DFT results

With r2SCAN+rVV10, we obtain for tetragonal BaTiO3 (001) (space group P4mm) grown on SrO-terminated SrRuO3(001) and capped by SrO-terminated SrMoO3(001), in short circuit (17 cation planes thick, ending in TiO2, cubic perovskite SrRuO3 and cubic perovskite SrMoO3 strained to fit the film, abrupt single-domain model, polarized away from the top interface, reached by spontaneous reversal from the opposite polarity) (remark: not checked against measurements; sensitive to the k-mesh; sensitive to spin; a band edge is near the Fermi level in r2SCAN+rVV10, so carriers may spill into the film) an electric displacement field at the center of the film of 31.6 μC/cm².